Relaxed structures from a DFT study of a free-standing (111) film of 5 cation layers cut from monoclinic (P21/c) ZrO2; with 3 HCl taken up on each face per 49 Å² cell

They can include metastable forms, forms that only their symmetry keeps from distorting, and reference structures, such as a clean host or a free molecule. Many lattices were held, and may come from another functional. Learned potentials proposed many of the starting structures, and made any amorphous part.

A film (6 Cl, 6 H, 40 O and 20 Zr atoms), relaxed in r2SCAN+rVV10:
72
Lattice="7.3283 0 0 -3.1496 6.743 0 0 0 30.3" pbc="T T F"
H 4.313 0.444 6.98
H 4.8 1.91 7.201
Cl 3.922 4.062 7.291
O 5.034 0.969 7.368
Cl -0.886 6.274 7.652
Cl 0.097 2.772 7.822
H 3.971 6.647 8.097
O 1.645 5.313 8.887
O 7.096 0.092 9.05
O 3.45 1.996 9.323
Zr 4.972 0.501 9.602
Zr 1.615 1.171 9.575
Zr 3.271 4.154 9.716
Zr -0.081 4.546 9.706
O 5.262 4.289 10.244
O 1.329 3.134 10.293
O -0.053 6.532 10.504
O 2.749 5.75 11.06
O 5.709 1.629 11.151
O 1.099 0.919 11.563
O 3.367 3.2 11.773
O -0.109 4.378 11.931
Zr 5.303 3.374 12.28
Zr 6.538 0.167 12.535
Zr 1.426 2.941 12.459
Zr -0.499 6.465 12.65
O -2.396 5.475 12.994
O 1.434 6.733 13.24
O -0.492 2.211 13.394
O 2.282 1.46 13.748
O 1.921 4.035 14.094
O 4.685 3.24 14.361
O -0.415 5.526 14.588
O 3.464 6.684 14.761
Zr -2.366 5.223 15.215
Zr 1.543 5.744 15.193
Zr 6.249 2.039 15.436
Zr 2.83 2.558 15.413
O 4.327 1.096 15.868
O 0.88 2.253 16.036
O 3.108 4.542 16.27
O -1.451 3.748 16.535
O -1.813 6.321 16.875
O 0.961 5.567 17.239
O 6.357 1.051 17.392
O 2.861 2.31 17.634
Zr 0.966 1.314 17.973
Zr 4.404 0.873 18.097
Zr -0.95 4.844 18.168
Zr 2.49 4.407 18.35
O 0.58 3.395 18.697
O 4.433 4.588 18.855
O 2.515 0.121 19.061
O 2.092 6.155 19.485
O 5.006 2.035 19.571
O 0.511 1.242 20.114
O -0.831 4.653 20.334
O 2.525 3.508 20.404
Zr 0.544 3.208 20.928
Zr 4.537 3.642 20.893
Zr 5.974 0.52 21.049
Zr -1.156 6.616 21.056
O 4.358 5.766 21.314
O 3.848 0.849 21.618
O 6.123 2.459 21.714
H 3.769 1.271 22.493
Cl 1.288 1.505 22.929
Cl 0.063 4.94 22.954
O 2.616 6.454 23.108
Cl 3.866 3.593 23.32
H 3.235 5.709 23.275
H 1.731 6.083 23.32

A film (6 Cl, 6 H, 40 O and 20 Zr atoms), relaxed in r2SCAN+rVV10:
72
Lattice="7.3283 0 0 -3.1496 6.743 0 0 0 30.6" pbc="T T F"
Cl 4.851 1.019 6.988
Cl -0.111 3.664 7.343
Cl 3.907 4.49 7.318
H 1.644 5.461 7.749
H -1.842 5.889 7.765
H -0.338 1.835 8.1
O -1.227 6.234 8.444
O 1.631 5.483 8.722
O -0.266 1.264 8.908
O 3.455 2.121 9.319
Zr 5.067 0.75 9.43
Zr 1.717 1.181 9.605
Zr -0.232 4.685 9.646
Zr 3.234 4.212 9.674
O 1.298 3.29 10.151
O 5.24 4.193 10.213
O 0.081 6.589 10.537
O 3.06 6.048 10.662
O 5.495 1.68 11.266
O 1.132 1.017 11.544
O 3.27 3.519 11.788
O -0.178 4.394 11.939
Zr 5.268 3.424 12.279
Zr 1.399 3.011 12.405
Zr 6.522 0.226 12.474
Zr -0.485 6.509 12.63
O -2.39 5.567 12.964
O 1.513 6.506 13.13
O -0.487 2.179 13.373
O 2.46 1.551 13.616
O 1.769 3.965 14.17
O 4.701 3.293 14.348
O -0.434 5.714 14.617
O 3.453 6.677 14.779
Zr -2.338 5.25 15.206
Zr 1.568 5.728 15.177
Zr 6.265 2.049 15.422
Zr 2.842 2.526 15.393
O 4.38 1.1 15.82
O 0.938 2.062 15.982
O 3.132 4.484 16.251
O -1.266 3.811 16.43
O -1.955 6.225 16.984
O 0.991 5.597 17.227
O 6.32 1.269 17.469
O 2.894 2.209 17.636
Zr 0.99 1.266 17.969
Zr 4.462 0.806 18.126
Zr -0.893 4.765 18.195
Zr 2.565 4.351 18.321
O 0.681 3.382 18.66
O 4.562 4.259 18.812
O 2.521 0.015 19.056
O 2.336 6.094 19.334
O 4.772 1.728 19.937
O 0.421 1.185 20.062
O 2.591 3.579 20.385
O -0.795 4.485 20.449
Zr 4.595 3.563 20.926
Zr 0.734 3.09 20.952
Zr -1.216 6.593 20.994
Zr 5.914 0.283 21.17
O 4.374 5.653 21.281
O 0.768 6.515 21.693
O 6.2 2.293 21.877
O 1.727 1.54 22.155
H 0.84 5.945 22.501
H 2.341 1.885 22.836
H 6.187 2.315 22.851
Cl 3.923 3.284 23.283
Cl 0.615 4.112 23.255
Cl 6.132 0.015 23.612

A film (6 Cl, 6 H, 40 O and 20 Zr atoms), relaxed in r2SCAN+rVV10:
72
Lattice="7.3283 0 0 -3.1496 6.743 0 0 0 30.6" pbc="T T F"
Cl 4.815 1.036 6.994
Cl -0.14 3.69 7.335
Cl 3.87 4.497 7.318
H 1.612 5.474 7.754
H -1.888 5.896 7.773
H -0.37 1.888 8.114
O -1.275 6.242 8.454
O 1.598 5.498 8.727
O -0.302 1.308 8.918
O 3.422 2.132 9.334
Zr 5.04 0.764 9.433
Zr 1.684 1.192 9.61
Zr -0.266 4.693 9.65
Zr 3.204 4.227 9.678
O 1.271 3.307 10.155
O 5.213 4.181 10.213
O 0.049 6.591 10.54
O 3.061 6.076 10.643
O 5.434 1.675 11.291
O 1.107 1.034 11.55
O 3.233 3.576 11.802
O -0.215 4.392 11.951
Zr 5.235 3.428 12.285
Zr 1.375 3.02 12.41
Zr 6.493 0.225 12.477
Zr -0.507 6.522 12.636
O -2.406 5.581 12.971
O 1.498 6.454 13.121
O -0.511 2.166 13.377
O 2.489 1.58 13.586
O 1.698 3.938 14.21
O 4.681 3.302 14.356
O -0.466 5.793 14.644
O 3.418 6.661 14.793
Zr -2.357 5.253 15.21
Zr 1.545 5.713 15.183
Zr 6.261 2.045 15.43
Zr 2.826 2.513 15.404
O 4.388 1.1 15.83
O 0.941 1.97 15.971
O 3.119 4.451 16.268
O -1.194 3.846 16.365
O -2.059 6.173 17.037
O 0.998 5.585 17.238
O 6.307 1.399 17.524
O 2.867 2.175 17.635
Zr 0.993 1.247 17.991
Zr 4.464 0.784 18.118
Zr -0.885 4.73 18.167
Zr 2.575 4.328 18.359
O 0.707 3.385 18.679
O 4.595 4.08 18.801
O -0.616 6.679 19.009
O 2.532 6.145 19.243
O 4.533 1.595 19.976
O 0.634 1.228 20.145
O -0.783 4.483 20.411
O 2.578 3.622 20.499
Zr 4.642 3.49 20.859
Zr 0.666 3.132 21.05
Zr -1.11 6.538 20.975
Zr 5.985 0.32 21.139
O 4.455 5.66 21.216
O 0.927 6.27 21.575
O 6.168 2.269 21.688
H 0.955 5.828 22.456
Cl 1.972 1.489 22.795
O 4.296 3.701 23.069
Cl 0.271 4.175 23.378
H 3.903 4.552 23.379
H 5.087 3.517 23.6
Cl 3.016 6.532 23.606
